compound & theory & remark & thermochemical threshold at 0 K [eV] \\
\hline
gas-phase dissociative electron attachment e⁻ + Hf(NMe2)2 → Hf(NMe2) + NMe2⁻ & r2SCAN-D4//ωB97X-D3(BJ) & not checked against measurements & 3.29 \\